Calculated properties

LaPt2Al (space group P6_3/mmc, hexagonal); DFT-r2SCAN; total magnetic moment per atom: 0.00 μB/atom
Ag15ZnSiP15N32 (space group I-4); DFT-PBEsol; total magnetic moment per atom: 0.00 μB/atom